Computed values

| Compound | Case | Functional | Remark | Result |
|---|---|---|---|---|
| V_O near the Al$_{2}$O$_{3}$/Al$_{0.25}$Ga$_{0.75}$N(0001) interface | 3.9 Å into amorphous Al$_{2}$O$_{3}$ from interface 2 (N face, (000$\bar{1}$), of Al$_{0.25}$Ga$_{0.75}$N), site bonded to 4 Al | DFT-HSE06 | one site in one model; a metastable level; the glass itself may hold the carrier; this method missed its lab check | E(+1/0) − E$_{V}$, with E$_{V}$ of Al$_{0.25}$Ga$_{0.75}$N 3.32 eV; E$_{CBM}$(Al$_{0.25}$Ga$_{0.75}$N) − ε(+1/0) 0.40 eV; E$_{t}$ − E$_{v}$ (+1/0), a-Al$_{2}$O$_{3}$ 4.04 eV; conduction band minimum of amorphous Al$_{2}$O$_{3}$ minus the (+1/0) charge transition level 1.40 eV |
| interstitial H near the interface of Si$_{3}$N$_{4}$ on the polar faces of Al$_{0.25}$Ga$_{0.75}$N | 5.0 Å into the amorphous Si3N4 from interface 1, the metal face, (0001), of Al0.25Ga0.75N against Si3N4, bonded to 1 N at charge +1, bonded to 1 Si at charge -1 | TASK | one site in one model; a metastable level in HSE06; the same calculation in HSE06 missed its lab check | E(0/-1) − E$_{V}$, with E$_{V}$ of Al$_{0.25}$Ga$_{0.75}$N 1.02 eV |
| Ga dangling bond (backed by three N) with added H near the interface of SiO2 on the polar faces of Al0.25Ga0.75N | 0.5 Å deep in Al$_{0.25}$Ga$_{0.75}$N, measured from interface 1, its cation face (0001) adjoining SiO$_{2}$ | DFT-r2SCAN | one site in one model; a lower structure may be missing; the passivant doesn't stay bonded at the defect; the defect moves or rebonds away from this site; the same calculation in HSE06 missed its lab check | E(+2/0) − E$_{V}$, with E$_{V}$ of Al$_{0.25}$Ga$_{0.75}$N 1.34 eV |